First-principles data

| crystal | space group | case | method | remark | result |
|---|---|---|---|---|---|
| LaRh | Cmcm, #63 | axes a < c < b | RPBE + Boltzmann transport with electron-phonon scattering | the same calculation in r2SCAN missed its lab check on Hall coefficients for a constant mean free path | low-field ordinary Hall constant at 295 K for a field applied along the a direction (positive if hole-like) -5.24 ×10⁻¹⁰ m³/C; normal Hall coefficient at 295 K (low field along b, negative for n-type conduction) 9.49 ×10⁻¹⁰ m³/C; initial slope dρ_H/dB of the ordinary Hall resistivity at 295 K for B ∥ c (negative if electron-like) -30.0 ×10⁻¹⁰ m³/C; ordinary R$_{H}$ at 295 K (low-field limit, directional average, negative if electron-like) -8.60 ×10⁻¹⁰ m³/C; phonon-limited Hall mobility at 295 K from direction-averaged transport coefficients 29 cm²/Vs |
| C15 TaV$_{2}$ | Fd$\bar{3}$m, #227 | structure optimized with r2SCAN | LAK + Boltzmann transport with a constant relaxation time | the same calculation in r2SCAN missed its lab check on Hall coefficients for a constant mean free path | ordinary low-field Hall coefficient R$_{H}$ at 295 K (negative for electrons) 2.72 ×10⁻¹⁰ m³/C |
| SrPdCd$_{2}$ | Cmcm, #63 | structure optimized with r2SCAN, axes chosen so that b > c > a | LAK + Boltzmann transport with a constant relaxation time | the same calculation in r2SCAN missed its lab check on Hall coefficients for a constant mean free path; the mean Hall coefficient's sign depends on the scattering that is assumed; so anisotropic that a polycrystal's value can lie far from the mean | low-field ordinary Hall constant at 295 K for a field applied along the a direction (positive if hole-like) -0.991 ×10⁻¹⁰ m³/C; normal Hall coefficient at 295 K (low field along b, negative for n-type conduction) 1.39 ×10⁻¹⁰ m³/C; initial slope dρ_H/dB of the ordinary Hall resistivity at 295 K for B ∥ c (negative if electron-like) 2.61 ×10⁻¹⁰ m³/C; ordinary R$_{H}$ at 295 K (low-field limit, directional average, negative if electron-like) 1.00 ×10⁻¹⁰ m³/C |
| Ba | Cmcm, #63 | structure optimized with r2SCAN, axes chosen so that b > c > a | PBEsol + Boltzmann transport with a constant relaxation time | the same calculation in r2SCAN missed its lab check on Hall coefficients for a constant mean free path; the structure isn't fully relaxed; the lattice has imaginary phonons at 295 K in one or more functionals | low-field ordinary Hall constant at 295 K for a field applied along the a direction (positive if hole-like) 6.26 ×10⁻¹⁰ m³/C; normal Hall coefficient at 295 K (low field along b, negative for n-type conduction) 11.4 ×10⁻¹⁰ m³/C; initial slope dρ_H/dB of the ordinary Hall resistivity at 295 K for B ∥ c (negative if electron-like) 36.9 ×10⁻¹⁰ m³/C; ordinary R$_{H}$ at 295 K (low-field limit, directional average, negative if electron-like) 18.2 ×10⁻¹⁰ m³/C |
| ZrPd$_{2}$ | I4/mmm, #139 | structure optimized with r2SCAN | r2SCAN+SOC + Boltzmann transport with a constant relaxation time | the same calculation in r2SCAN missed its lab check on Hall coefficients for a constant mean free path; the lattice has imaginary phonons at 295 K in one or more functionals; the mean Hall coefficient's sign depends on the scattering that is assumed; so anisotropic that a polycrystal's value can lie far from the mean | low-field ordinary Hall constant at 295 K for a field applied along the a direction (positive if hole-like) -4.31 ×10⁻¹⁰ m³/C; initial slope dρ_H/dB of the ordinary Hall resistivity at 295 K for B ∥ c (negative if electron-like) 0.619 ×10⁻¹⁰ m³/C; ordinary R$_{H}$ at 295 K (low-field limit, directional average, negative if electron-like) -2.67 ×10⁻¹⁰ m³/C |
| V3B4 | Immm | r2SCAN structure, axes a < b < c | r2SCAN + Boltzmann transport with a constant relaxation time | this method missed its lab check on Hall coefficients for a constant mean free path | low-field ordinary Hall constant at 295 K for a field applied along the a direction (positive if hole-like) -3.65 ×10⁻¹⁰ m³/C; normal Hall coefficient at 295 K (low field along b, negative for n-type conduction) -0.963 ×10⁻¹⁰ m³/C; initial slope dρ_H/dB of the ordinary Hall resistivity at 295 K for B ∥ c (negative if electron-like) -1.57 ×10⁻¹⁰ m³/C; ordinary R$_{H}$ at 295 K (low-field limit, directional average, negative if electron-like) -2.06 ×10⁻¹⁰ m³/C |
| Heusler YPd$_{2}$Pb | - | structure optimized with r2SCAN | r2SCAN + Boltzmann transport with a constant relaxation time | this method missed its lab check on Hall coefficients for a constant mean free path; the lattice has imaginary phonons at 295 K in one or more functionals | ordinary low-field Hall coefficient R$_{H}$ at 295 K (negative for electrons) 2.94 ×10⁻¹⁰ m³/C |
| YTe2 | P4/nmm | r2SCAN structure | LAK + Boltzmann transport with a constant relaxation time | the same calculation in r2SCAN missed its lab check on Hall coefficients for a constant mean free path; without dispersion, so weakly bound layers or chains may lie too far apart; may not be converged; so anisotropic that a polycrystal's value can lie far from the mean; numerically unsure, as it hardly conducts in one direction | low-field ordinary Hall constant at 295 K for a field applied along the a direction (positive if hole-like) -15.1 ×10⁻¹⁰ m³/C; initial slope dρ_H/dB of the ordinary Hall resistivity at 295 K for B ∥ c (negative if electron-like) 1.01 ×10⁻¹⁰ m³/C; ordinary R$_{H}$ at 295 K (low-field limit, directional average, negative if electron-like) -9.76 ×10⁻¹⁰ m³/C |
| ScNiC$_{2}$ | P4/nmm, #129 | structure optimized with r2SCAN | r2SCAN + Boltzmann transport with a constant relaxation time | this method missed its lab check on Hall coefficients for a constant mean free path; the mean Hall coefficient's sign depends on the scattering that is assumed | low-field ordinary Hall constant at 295 K for a field applied along the a direction (positive if hole-like) 0.784 ×10⁻¹⁰ m³/C; initial slope dρ_H/dB of the ordinary Hall resistivity at 295 K for B ∥ c (negative if electron-like) 1.33 ×10⁻¹⁰ m³/C; ordinary R$_{H}$ at 295 K (low-field limit, directional average, negative if electron-like) 0.966 ×10⁻¹⁰ m³/C |
| PtCd | P4/mmm | - | PBEsol + Boltzmann transport with electron-phonon scattering | the same calculation in r2SCAN missed its lab check on Hall coefficients for a constant mean free path; the functionals disagree on the Hall coefficient's sign | low-field ordinary Hall constant at 295 K for a field applied along the a direction (positive if hole-like) -0.604 ×10⁻¹⁰ m³/C; initial slope dρ_H/dB of the ordinary Hall resistivity at 295 K for B ∥ c (negative if electron-like) 1.74 ×10⁻¹⁰ m³/C; ordinary R$_{H}$ at 295 K (low-field limit, directional average, negative if electron-like) 0.178 ×10⁻¹⁰ m³/C; phonon-limited Hall mobility at 295 K from direction-averaged transport coefficients 5.1 cm²/Vs |
| Na2In | C2221 | r2SCAN structure, axes a < c < b | PBEsol + Boltzmann transport with a constant mean free path | the same calculation in r2SCAN missed its lab check; its Fermi surface is small, so slight doping could change this greatly | low-field ordinary Hall constant at 295 K for a field applied along the a direction (positive if hole-like) -53.6 ×10⁻¹⁰ m³/C; normal Hall coefficient at 295 K (low field along b, negative for n-type conduction) -135 ×10⁻¹⁰ m³/C; initial slope dρ_H/dB of the ordinary Hall resistivity at 295 K for B ∥ c (negative if electron-like) -133 ×10⁻¹⁰ m³/C; ordinary R$_{H}$ at 295 K (low-field limit, directional average, negative if electron-like) -107 ×10⁻¹⁰ m³/C |
| CdMo6S8 | R-3 | r2SCAN structure | r2SCAN+SOC + Boltzmann transport with a constant relaxation time | the same calculation in r2SCAN missed its lab check on Hall coefficients for a constant mean free path | low-field ordinary Hall constant at 295 K for a field applied along the a direction (positive if hole-like) 0.760 ×10⁻¹⁰ m³/C; initial slope dρ_H/dB of the ordinary Hall resistivity at 295 K for B ∥ c (negative if electron-like) -8.72 ×10⁻¹⁰ m³/C; ordinary R$_{H}$ at 295 K (low-field limit, directional average, negative if electron-like) -2.40 ×10⁻¹⁰ m³/C |